First-principles data

| Crystal | Case | Theory | Remark | avg. Bader charge (bonded Si neighbors, pre-kick) [e] |
|---|---|---|---|---|
| F-terminated Si(100)-(2×1) (one F per dimer atom) | recoil ejection of F from the surface, kick 50° from the outward normal at a random open azimuth to the F atom, which has 1 F-Si bond to the surface and is outermost, 1.18 nm² cell at 0 K | r2SCAN meta-GGA | Bader's method divides the host's own bonds unreliably | 0.82 |